rev-vdW-DF2 gives multilayer WSe2 (N = 4, layer sequence AbA CaC AcA CaC) (stacking notation starts at the bottom, capitals mark anions) (remark: not checked against measurements) a van der Waals gap between the facing atomic planes of layers 1 and 2 from the bottom of 3.185 Å, a van der Waals gap between the facing atomic planes of layers 2 and 3 from the bottom of 3.177 Å and a van der Waals gap between the facing atomic planes of layers 3 and 4 from the bottom of 3.176 Å.

DFT-LDA predicts that a 5-layer stack of WS2 in AbA CaC AcA BaB AbA stacking (stacking notation starts at the bottom, capitals mark anions) (remark: not checked against measurements) has a van der Waals gap between the facing atomic planes of layers 1 and 2 from the bottom of 2.938 Å, a van der Waals gap between the facing atomic planes of layers 2 and 3 from the bottom of 2.952 Å, a van der Waals gap between the facing atomic planes of layers 3 and 4 from the bottom of 2.942 Å and a van der Waals gap between the facing atomic planes of layers 4 and 5 from the bottom of 2.949 Å.

rev-vdW-DF2 predicts that a 5-layer stack of BN in Ab Bc Cb Bc Cb stacking (sites lettered from the bottom, anions in capitals) (remark: not checked against measurements) has a van der Waals gap between the facing atomic planes of layers 1 and 2 from the bottom of 3.273 Å, a van der Waals gap between the facing atomic planes of layers 2 and 3 from the bottom of 3.275 Å, a van der Waals gap between the facing atomic planes of layers 3 and 4 from the bottom of 3.271 Å and a van der Waals gap between the facing atomic planes of layers 4 and 5 from the bottom of 3.284 Å.

optB86b-vdW gives a 3-layer stack of H-MoTe2 in AbA BcB CaC stacking (stacking notation starts at the bottom, capitals mark anions) (remark: not checked against measurements) a van der Waals gap between the facing atomic planes of layers 1 and 2 from the bottom of 3.447 Å and a van der Waals gap between the facing atomic planes of layers 2 and 3 from the bottom of 3.447 Å.

DFT-LDA predicts that MoSe2 (4 layers, stacking order AbA CaC BcB CbC) (stacking notation starts at the bottom, capitals mark anions) (remark: not checked against measurements) has a van der Waals gap between the facing atomic planes of layers 1 and 2 from the bottom of 3.041 Å, a van der Waals gap between the facing atomic planes of layers 2 and 3 from the bottom of 3.047 Å and a van der Waals gap between the facing atomic planes of layers 3 and 4 from the bottom of 3.047 Å.

DFT-LDA predicts that a MoSe2/WSe2/WSe2 trilayer with AbA CaC AcA stacking (bottom to top) (atomic planes listed from the bottom, A/B/C for anions, layers strained to share one in-plane unit cell) (remark: not checked against measurements) has a van der Waals gap between the facing atomic planes of layers 1 and 2 from the bottom of 3.060 Å and a van der Waals gap between the facing atomic planes of layers 2 and 3 from the bottom of 3.068 Å.